transition-state theory on optB88-vdW//r²SCAN+rVV10 (no better than guessing on published processes) gives the initial uptake of SnCl4 with no inhibitor on 2×1 reconstruction of Ge(100) saturated with one H per dimer atom, compared against amorphous SiO₂ carrying 4.1 OH per nm² (precursor partial pressure 10 Pa) (remark: r2SCAN+rVV10 missed its lab check on sticking probabilities; first steps on ideal surfaces, not a film's selectivity; one patch of a glass that a learned potential made; the slab has a lower form; this approach missed its lab check on selectivity; uptake on H-terminated Ge is rough; uptake on SiO2 may be too low) a log10 of the uptake rate on hydrogen-terminated germanium relative to SiO₂ at 550 °C of -1.7.